Mn2FeSbO6 (R3) by r2SCAN+U -> formation enthalpy -1.87 eV per atom
Co2Ga2Ge (P-3m1) by DFT-r2SCAN -> formation enthalpy -0.15 eV per atom
K2 Mn1 O3 (Cmcm) by r2SCAN+U -> formation enthalpy -1.84 eV per atom
Cs2HfS3 (Cmcm) by DFT-r2SCAN -> formation enthalpy -1.77 eV per atom
Er2 O7 V2 (Fd-3m) by DFT-r2SCAN -> formation enthalpy -3.29 eV per atom
As4 Se8 Si1 (P-4) by r2SCAN+rVV10 -> formation enthalpy -0.18 eV per atom
H2 Mg5 O6 (R-3m) by r2SCAN+rVV10 -> formation enthalpy -2.58 eV per atom
CaAl2O4 (P21/c) by DFT-r2SCAN -> formation enthalpy -3.32 eV per atom [experiment: formation enthalpy = -2327 kJ/mol (298 K)]